DFT results

Task: estimate the WC result for Fe2PtMn9 [P4/mmm] (on the lattice of Fe2PtNi9) (remark: doubtful).
Answer: density of states within about 0.4 eV of the Fermi level 1.456 states/eV per atom

Task: estimate the PBEsol result for VTaNb2N4 [P3m1, trigonal] (P3m1 order with 14% unlike pairs).
Answer: density of states within about 0.4 eV of the Fermi level 0.179 states/eV per atom and energy relative to the P3m1 order with 9% unlike pairs 0.389 meV/atom

Task: estimate the PBE result for Ca3TiCP2 [P-6m2, hexagonal].
Answer: density of states within about 0.4 eV of the Fermi level 0.620 states/eV per atom and largest spin moment on one atom 0.510 μB

Q: What does r²SCAN+rVV10 give for TaNb2ReS8 [P2/m, monoclinic]?
A: The density of states within about 0.4 eV of the Fermi level is 0.464 states/eV per atom.